Computed values

t-Hf0.5Zr0.5O2 (space group P42/nmc) with uncompensated vacancies on 6.25% of the O sublattice (zero stress, one Hf16Zr16O60 special quasirandom structure (SQS)) was studied in hybrid DFT (HSE06) (remark: not checked against measurements), where its calculated E_gap (counting any defect levels) equals 1.50 eV.
Within transition-state theory on optB88-vdW//r2SCAN+rVV10, the reaction Si-H* + SiMe3(NMe2) → Si-SiMe3* + HNMe2 (SiMe3(NMe2) = (dimethylamino)trimethylsilane) on 4H-SiC(0001) surface with each outermost Si atom capped by a single H (0.98 nm² slab cell, gas phase at 10 Pa) (remark: r2SCAN+rVV10 missed its lab check on sticking probabilities; on the hexagonally stacked one of this polytype's two terraces) is found to have a log10 of the site-normalized net reaction rate in s⁻¹ at 150 °C, with competing channels neglected of -30.3, a log10 of the site-normalized net reaction rate in s⁻¹ at 250 °C, with competing channels neglected of -25.0, a log10 of the site-normalized net reaction rate in s⁻¹ at 350 °C, with competing channels neglected of -21.4 and a log10 of the site-normalized net reaction rate in s⁻¹ at 450 °C, with competing channels neglected of -18.7.
The reaction Mo(cht)(CO)3 → Mo(cht)(CO)2* + CO* (Mo(cht)(CO)3 = tricarbonyl(cycloheptatriene)molybdenum) at a full inhibitor layer of acetylacetone (enol) (bound by Hacac → C5H7O2* + ½ H2; 3.3 per nm²) on clean molybdenum (110) surface (1.54 nm² slab cell, gas phase at 10 Pa) was studied in transition-state theory on rev-vdW-DF2//r2SCAN+rVV10 (remark: not checked against measurements; from a constrained structure, not a true saddle; the final products' energy is unknown; with estimated vibrations), where its log10 of the site-normalized net reaction rate in s⁻¹ at 150 °C, with competing channels neglected equals -42.9, its log10 of the site-normalized net reaction rate in s⁻¹ at 250 °C, with competing channels neglected equals -35.6 and its log10 of the site-normalized net reaction rate in s⁻¹ at 350 °C, with competing channels neglected equals -30.5.
Within r2SCAN+rVV10, RuO4 adsorbed on a full inhibitor layer of benzotriazole (bound by benzotriazole + OH* → C6H4N3* + H2O; 2.1 per nm²) on amorphous SiO2 with 4.1 OH per nm² (1.45 nm² cell) (remark: one patch of a glass that a learned potential made; the slab has a lower form) is found to have a minimum interatomic distance between Ru of the adsorbed molecule and N of the inhibitor layer of 3.14 Å, a z(Ru, precursor) − z(top heavy atom, undisturbed layer) of -1.7 Å and a q_Bader of the adsorbed molecule of -0.06 e.
Within r2SCAN on r2SCAN+rVV10 geometries, an F atom (bonded to Ti) of intact adsorbed TiF4 on bare, unpassivated (110) RuAl (adsorbed at a surface density of 1.00 × 10¹⁴ per cm²) is found to have a net Bader charge of the fluorine atom in the ground state of -0.64 e, a Bader charge on core-ionised F, counting the hole's positive charge of 0.02 e and an extra electrons in the adsorbate's Bader volumes with the core hole relative to the ground state (overestimate of charge transfer) of 0.62.
the production of OH⁻ plus TeO2(OH) by dissociative attachment of a free electron to vapor-phase TeO2(OH)2 was studied in B2GP-PLYP-D3(BJ)//ωB97X-D3(BJ) (remark: not checked against measurements), where its thermodynamic energy threshold E_thr at 0 K equals 1.06 eV.
Within PBE0-D3(BJ)/SMD//B3LYP-D4 with no outer waters, the aqueous equilibrium [Pb(H2O)6]²⁺ + C3H4N2 ⇌ [Pb(C3H4N2)(H2O)3]²⁺ + 3 H2O (ligand, in any protonation state: imidazole) (remark: the same calculation in ωB97M-V/SMD missed its lab check; the method's mean absolute error on like measurements is 8.8 log units) is found to have a log10 of the association constant at 25 °C of 4.2.
Within HSE06 ΔSCF on r2SCAN geometries, a Zn atom (neighbours O at 2.00, 2.07, 2.09 and 2.15 Å; H at 1.66 Å; nearest metal Zn at 2.85 Å; 1.66 Å from the defect) at interstitial H (charge -1; as H on metal; nearest metals Zn at 1.7 Å, Zn at 1.7 Å, Ga at 2.5 Å, Zn at 3.0 Å and Ga at 3.2 Å) in amorphous oxide with a metal composition of In:Ga:Zn = 1:1:2 (remark: not checked against measurements; a learned potential made the glass; usually not the lowest form at this charge; without the cell's charged background, about 0.2 eV higher per unit of positive charge) is found to have a core-electron binding energy shift ΔCEBE of Zn 2p from the Zn mean in the defect-free film of -0.10 eV.
The reaction NH2* + APTES → C9H22NO3Si* + NH3 (APTES = (3-aminopropyl)triethoxysilane) on amorphous Si3N4 with 4.3×10¹⁴ cm⁻² NH2 and 4.3×10¹⁴ cm⁻² NH (1.16 nm² slab cell, gas phase at 10 Pa) was studied in transition-state theory on r2SCAN+rVV10 (remark: this method missed its lab check on sticking probabilities; crowded by its periodic images; its edge-sharing tetrahedra may be unusually reactive; one patch of a glass that a learned potential made; the slab has a lower form; with estimated vibrations), where its log10 of the site-normalized net reaction rate in s⁻¹ at 150 °C, with competing channels neglected equals -7.3, its log10 of the site-normalized net reaction rate in s⁻¹ at 250 °C, with competing channels neglected equals -6.4, its log10 of the site-normalized net reaction rate in s⁻¹ at 350 °C, with competing channels neglected equals -5.8 and its log10 of the site-normalized net reaction rate in s⁻¹ at 450 °C, with competing channels neglected equals -5.4.
ZrO2:Ge (9.38 cat%) in the monoclinic P21/c phase (zero stress, one Zr29Ge3O64 special quasirandom structure (SQS)) was studied in hybrid DFT (HSE06) (remark: not checked against measurements), where its shortest edge length of the pseudo-cubic unit cell equals 5.116 Å, its intermediate pseudo-cubic cell parameter equals 5.123 Å and its long-axis lattice parameter of the pseudocubic cell equals 5.368 Å.
Within r2SCAN+rVV10, a free-standing (100) film of 8 cation layers cut from tetragonal (P42/nmc) HfO2 (indexed on a 3.6 × 3.6 × 5.2 Å cell, with 4 H2O taken up on each face per 37 Å² cell) (remark: not checked against measurements; it may have no barrier to the lower form; some molecules are loosely bound and turn easily; sensitive to the arrangement of H; only metastable) is found to have a mean Bader charge of H2O bound to no cations (at the face with the lower vacuum level) of 0.00 e, an average bond length of H2O bonded to 1 cation on the surface with the lower vacuum level of 2.24 Å and an atoms-in-molecules (AIM) charge averaged over H2O species bonded to 1 cation on the face with the lower-lying vacuum level of 0.02 e.
Within HSE06 on r2SCAN geometries, an O atom (bonded to 4 In; 3.51 Å from the defect) at interstitial H (charge -1; as a hydroxyl; nearest metals In at 2.7 Å, In at 2.9 Å, In at 2.9 Å, In at 3.0 Å and In at 3.2 Å) in am-In2O3 (remark: such values missed their lab check; a learned potential made the glass; the structure isn't a minimum in HSE06; it may ionize in a larger cell; metals trap two of the electrons, and in HSE06 such forms are almost never as stable as charge +1; includes a lasting rearrangement of the glass) is found to have an oxygen-17 quadrupolar coupling C_Q of 1.37 MHz.